Computed values

RPBE on rescaled r²SCAN geometries run on titanium silicide (TiSi) (Pnma), Br interstitial defect, another low site, Br takes a site of Si and pushes that atom out, Br next to 5 Ti and 2 Si, host Si displaced off the lattice sites, 0.59 Å from the nearest ideal Si site (remark: not checked against measurements; the lowest interstitial has a host atom off its site, which may take a high barrier to reach; the small cell strains the interstitial, raising its energy) finished: energy relative to the most stable r2SCAN site (Br with 5 Ti and 2 Si neighbors, host Si displaced off the lattice sites) excluding zero-point energy = 0.02 eV
PBEsol on rescaled r²SCAN geometries run on intermetallic Ni2Al3 (P-3m1), I interstitial defect, another low site, I takes a site of Al and pushes that atom out, I next to 5 Ni and 6 Al, host Al displaced off the lattice sites, 0.28 Å from the nearest ideal Al site (remark: not checked against measurements; the lowest interstitial has a host atom off its site, which may take a high barrier to reach) finished: energy relative to the most stable r2SCAN site (I with 6 Ni and 6 Al neighbors, host Al displaced off the lattice sites) excluding zero-point energy = 0.11 eV
PBEsol on rescaled r²SCAN geometries run on molybdenum silicide (Mo3Si) (Pm-3n), He interstitial defect, another low site, He next to 3 Mo and 1 Si, 1.66 Å from the nearest ideal Si site (remark: not checked against measurements) finished: ΔE without ZPE vs. the lowest-energy r2SCAN site (He next to 3 Mo and 2 Si) = 0.26 eV
RPBE on rescaled r²SCAN geometries run on TaN (P-62m), interstitial C, another low site, C takes a site of N and pushes that atom out, C next to 5 Ta, host N displaced off the lattice sites, 0.02 Å from the nearest ideal N site, displaced host atom 3.7 Å away (remark: not checked against measurements; the lowest interstitial has a host atom off its site, which may take a high barrier to reach) finished: ΔE vs. r2SCAN ground-state site (C coordinated by 5 Ta, off-site host N), excl. ZPE = 0.03 eV
PBEsol on rescaled r²SCAN geometries run on WSi2 (I4/mmm), interstitial C, another low site, C next to 2 W and 4 Si, 1.61 Å from the nearest ideal W site (remark: not checked against measurements) finished: ΔE without ZPE vs. the lowest-energy r2SCAN site (C next to 3 Si and 2 W) = 0.08 eV
RPBE run on Ni (Fm-3m), interstitial Br, ferromagnetic, another low site, Br next to 7 Ni, 1.52 Å from the nearest ideal Ni site (remark: not checked against measurements; the small cell strains the interstitial, raising its energy) finished: ΔE above RPBE's most stable configuration (Br with 6 nearest-neighbour Ni, host Ni off its lattice sites), no ZPE = 0.06 eV
PBEsol on rescaled r²SCAN geometries run on molybdenum carbide (Mo2C) (Pbcn), S interstitial defect, another low site, S takes a site of C and pushes that atom out, S next to 6 Mo, host C displaced off the lattice sites, 0.06 Å from the nearest ideal C site (remark: not checked against measurements; the lowest interstitial has a host atom off its site, which may take a high barrier to reach) finished: ΔE vs. r2SCAN ground-state site (S coordinated by 6 Mo, off-site host C), excl. ZPE = 0.05 eV
r²SCAN run on NiSi (Pnma), interstitial O, another low site, O next to 3 Si, host Ni displaced off the lattice sites, 1.17 Å from the nearest ideal Ni site (remark: not checked against measurements) finished: ΔE without ZPE vs. the lowest-energy r2SCAN site (O next to 1 Si and 3 Ni) = 0.01 eV
r²SCAN run on MoN (Pnma), interstitial B, another low site, B takes a site of N and pushes that atom out, B next to 6 Mo, host N displaced off the lattice sites, 0.07 Å from the nearest ideal N site (remark: not checked against measurements) finished: site energy relative to the r2SCAN minimum, B surrounded by 1 N with displaced host N, ZPE-uncorrected = 0.10 eV
PBEsol on rescaled r²SCAN geometries run on Pd (Fm-3m), interstitial I, another low site, I next to 7 Pd, 1.79 Å from the nearest ideal Pd site (remark: not checked against measurements; run without spin, though r2SCAN would give the crystal moments; the small cell strains the interstitial, raising its energy) finished: site energy relative to the r2SCAN minimum, I surrounded by 10 Pd with displaced host Pd, ZPE-uncorrected = 0.06 eV
PBEsol on rescaled r²SCAN geometries run on ruthenium oxide (RuO2) (P4_2/mnm), F interstitial defect, another low site, F next to 2 Ru and 4 O, host O displaced off the lattice sites, 1.19 Å from the nearest ideal O site (remark: not checked against measurements; run without spin, though r2SCAN would give the crystal moments) finished: energy relative to the most stable r2SCAN site (F with 3 Ru and 4 O neighbors, host O displaced off the lattice sites) excluding zero-point energy = 0.08 eV
r²SCAN+rVV10 on rescaled r²SCAN geometries run on hafnium boride (HfB2) (P6/mmm), Cl interstitial defect, another low site, Cl next to 1 B and 3 Hf, 1.28 Å from the nearest ideal B site (remark: not checked against measurements) finished: energy above the r2SCAN ground-state configuration (Cl coordinated by 2 B, ZPE not included) = 0.20 eV
r²SCAN+rVV10 on rescaled r²SCAN geometries run on tantalum nitride (Ta2N) (P-31m), Ar interstitial defect, another low site, Ar next to 6 Ta and 8 N, 2.16 Å from the nearest ideal Ta site (remark: not checked against measurements; the lowest interstitial has a host atom off its site, which may take a high barrier to reach) finished: energy above the r2SCAN most stable configuration, Ar neighboured by 6 Ta and 6 N with host Ta shifted from its lattice positions, ZPE not included = 0.20 eV